Calculated properties

HSE06 predicts that Ba<sub>3</sub>MoO<sub>9</sub>Y<sub>2</sub> in Immm has a calculated band-gap energy of 2.8 eV.